{"formula": "C₆MoSi₄Zr", "sg": "Pmm2", "case": "substitutional Nb on the Zr site (Nb(Zr)), 1 of 4 replaced", "xc": "hybrid DFT (HSE06)", "energy of substitution [eV]": 0.46}
{"formula": "Ti3Ta4VC4", "sg": "P3m1", "case": "Hf substituting for Ti (site 1 of 3), 1 in 12", "xc": "OFR2", "remark": "doubtful: it includes the strain energy of another functional's geometry", "energy of substitution [eV]": 0.09}
{"formula": "InMgPdTi", "sg": "P4mm", "xc": "r2SCAN+SOC", "mean density of states in a window of roughly ±0.4 eV centred on EF [states/eV per atom]": 0.728}
{"formula": "Pb₄S₇Sn₃", "sg": "Imm2", "xc": "AM05", "calculated gap between the highest occupied and lowest unoccupied levels [eV]": 0.065}
{"formula": "KCl2", "sg": "C2/m", "case": "(010) surface, 4.3 Å film", "xc": "PET-OMat-S (machine-learned potential)", "surface energy per unit area [J/m^2]": 0.20}
{"formula": "NaPd₃Si₂", "sg": "Imm2", "case": "neutral missing Na atom (V(Na)) (site 1 of 2), calculated in a cell of 36 atoms", "xc": "hybrid DFT (HSE06)", "mean density of states in a window of roughly ±0.4 eV centred on EF [states/eV per atom]": 0.181}
{"formula": "SrYAuSe3", "sg": "P21/m", "xc": "GAM", "remark": "doubtful", "average high-frequency dielectric constant": 7.933, "orientationally averaged refractive index in the long-wavelength limit": 2.817}
{"formula": "Gd2Ge2O7", "sg": "C2/m", "case": "N substituting for O (site 3 of 3), 1 in 21", "xc": "hybrid DFT (HSE06)", "remark": "doubtful: it includes the strain energy of another functional's geometry", "energy of substitution [eV]": 5.15}